O vacancy in a-InGaZnO₄, sample #2 (168 atoms), Fermi level at the CBM, relative to ½O₂ by HSE06 (relaxed in HSE06) (remark: a learned potential made the glass; not checked against measurements) -> combined formation (lowest) and long-range migration energy, E_f + E_b, in the +2 charge state 3.47 eV